Calculations on Be2CdZn2S5 in R3m with r2SCAN+SOC yield a calculated band gap of 2.63 eV. With optB88-vdW, we obtain for Li4Sr3SnGeN6 in Cm, #8 a formation energy of -0.68 eV/atom. Calculations on Ag2CuAsSe4 in I-4, #82 with GAM yield a volume of 26.9 Å³/atom. Calculations on LaLiBi2 in P4/nmm, #129 with r²SCAN (remark: without LO-TO splitting) yield a highest zone-center phonon frequency of 337 cm-1. Calculations on MgZn4Te4S in I-4, #82 with r²SCAN yield a mean electron effective mass of 0.14 m_e. With r2SCAN+D3(BJ), we obtain for HfZrSe2Te2 in P-3m1, #164 (-0.5% biaxial strain in the (0001) plane) a strain normal to the (0001) plane of 0.223 %. Calculations on ScCdGaAl in Pmmm with HSE yield a lowest optical phonon at the zone centre (negative if imaginary) of 100.6 cm⁻¹. Calculations on ScNiCuAl in F-43m, #216 with MACE-MPA-0 (machine-learned potential) (remark: without LO-TO splitting) yield a highest zone-center phonon frequency of 268 cm-1. With r2SCAN+D3(BJ), we obtain for HfPtS4 in P-3m1 (+2% biaxial strain in the (0001) plane) a calculated smallest direct gap of 1.514 eV. Calculations on PtCdAgZn in P4mm (on the lattice of PtAuAgZn) with AM05 yield a density of states within about 0.2 eV of the Fermi level of 0.296 states/eV per atom. With GGA-PBEsol, we obtain for VW3N4 in Amm2, #38 (on the lattice of TaW3N4) a density of states within about 0.2 eV of the Fermi level of 0.538 states/eV per atom. With r²SCAN, we obtain for K2MnI5Br in I4mm a lowest optical phonon at the zone centre (negative if imaginary) of -30.45 cm⁻¹. With GGA-PBEsol, we obtain for Fe3CoB2 in Fmm2, #42 a density of states within about 0.2 eV of the Fermi level of 0.721 states/eV per atom, a spin polarisation near the Fermi level of -3.22 %, a shear modulus (Hill average) of 155.3 GPa, a Young's modulus (Hill average) of 391.8 GPa, a largest spin moment on one atom of 1.832 μB and a Poisson's ratio (Hill average) of 0.262. Calculations on CdSb2 in P43212, #96 with DFT-LDA yield a hole mass (harmonic mean over directions) of 0.345 m_e. With PET-OMAD-S+D3(BJ) (machine-learned potential), we obtain for HgCd3SeTe3 in P3m1 a volume of 31.6 Å³/atom. Calculations on Cu2CdSiSSe3 in Cm, #8 (-1.6% uniaxial strain along [100]) with r²SCAN (remark: without LO-TO splitting) yield a highest zone-center phonon frequency of 466 cm-1. Calculations on MgHg2ZnSe4 in R3m, #160 with r²SCAN yield a lattice constant a of 4.236 Å, a lattice constant c of 41.59 Å, a density of 6.220 g/cm³, a mean distance to the nearest neighbour of 2.557 Å, a shortest distance from Mg to its first shell of neighbours of 2.572 Å and a longest distance from Mg to its first shell of neighbours of 2.572 Å. With DFT-LDA, we obtain for CoNiZnSn in I-4m2, #119 (on the lattice of CoNiZnGe) a net magnetic moment of 0.00 μB/atom. With PBEsol+SOC, we obtain for ZrCo3B in Pm-3m, #221 (on the lattice of ZrRh3B) a density of states within about 0.2 eV of the Fermi level of 0.456 states/eV per atom and a largest spin moment on one atom of 0.001 μB. With revPBE0, we obtain for LiIrSe2 in R-3m (-3% biaxial strain in the (11-20) plane) a calculated band gap of 2.17 eV. Calculations on In3P2N in Imm2 with GGA-PBEsol yield a lowest optical phonon at the zone centre (negative if imaginary) of 64.84 cm⁻¹. Calculations on TiSi3C4 in Amm2 (-2% biaxial strain in the (001) plane) with WC yield a calculated band gap of 1.29 eV. With PET-OMat-S (machine-learned potential), we obtain for YScAuAg in F-43m, #216 a formation energy of -0.57 eV/atom. Calculations on Sr2OI2 in Ibam, #72 (+1% biaxial strain in the (100) plane) with r²SCAN yield a longest distance from O to its first shell of neighbours of 2.385 Å and a strain normal to the (100) plane of -1.589 %.